Computed values

| compound | space group | system | method | remark | isotropic ¹¹⁹Sn hyperfine coupling constant A_iso [MHz] | anisotropic ¹¹⁹Sn hyperfine coupling constant b (A∥ = a + 2b) [MHz] |
|---|---|---|---|---|---|---|
| rutile SnO2 | P42/mnm, No. 136 | (N_{O} + Sb_{Sn}) complex, charge +1, spin 1/2, about Cs symmetry, nucleus: Sn with 5 O at 2.04 to 2.13 Å and 1 N at 2.14 Å, 2.14 Å from the atom with the most spin | DD-PBE0 on HSE06 geometries | the isotropic part lacks core polarization | 306 | 9.55 |